When gaseous BrF (name: bromine monofluoride) is calculated with ωB97M-V//ωB97X-D3(BJ) (remark: not checked against measurements), the vertical ionization energy is 11.68 eV, the adiabatic ionization energy is 11.58 eV, the vertical electron affinity is 0.89 eV and the adiabatic electron affinity is 2.34 eV.
When gaseous Ru(CO)2(N2) (name: dicarbonyl(dinitrogen)ruthenium) is calculated with CCSD(T)//ωB97X-D3(BJ) (remark: not checked against measurements), the vertical ionization energy is 7.49 eV, the adiabatic ionization energy is 7.41 eV, the vertical electron affinity is 1.21 eV, the adiabatic electron affinity is 1.49 eV and the anion vertical detachment energy is 1.69 eV.
We ran ωB97M-V//ωB97X-D3(BJ) on gaseous 1,4-C6H4(NH2)2 (name: 1,4-diaminobenzene) and found that its vertical ionization energy is 7.13 eV and its adiabatic ionization energy is 6.59 eV.
We ran B2GP-PLYP-D3(BJ)//ωB97X-D3(BJ) on gaseous Ag(N2) (name: (dinitrogen)silver) (remark: not checked against measurements) and found that its vertical ionization energy is 7.45 eV, its adiabatic ionization energy is 6.94 eV, its vertical electron affinity is 1.11 eV, its adiabatic electron affinity is 1.16 eV and its anion vertical detachment energy is 1.17 eV.